{"compound": "HfAl", "space_group": "P6̄m2, no. 187", "system": "+2% uniaxial deformation along [11̄00]", "method": "GGA-PBE", "density of states within about 0.2 eV of the Fermi level [states/eV per atom]": 1.105, "mean Fermi velocity [10⁵ m/s]": 3.736, "energy relative to the unstrained cell [meV/atom]": 1.864, "uniaxial stress, positive in tension [GPa]": 1.640}
{"compound": "Hg₂AsI", "space_group": "R3̄m, no. 166", "method": "WC", "density of states within about 0.2 eV of the Fermi level [states/eV per atom]": 0.435, "mean Fermi velocity [10⁵ m/s]": 6.011}